DFT results

α′-Ag$_3$In
functional: rVV10
remark: doubtful
density of states within about 0.2 eV of the Fermi level: 0.323 states/eV per atom

PdIrSi$_2$ (P2$_1$/m, #11)
functional: DFT-PBE
density of states within about 0.2 eV of the Fermi level: 0.242 states/eV per atom